First-principles data

B6 Ba2 Mn1 O12 in R-3; r²SCAN+U; O 2p orbital occupancy per atom: 5.0; centroid of the occupied O 2p PDOS (E_VBM = 0): -4.48 eV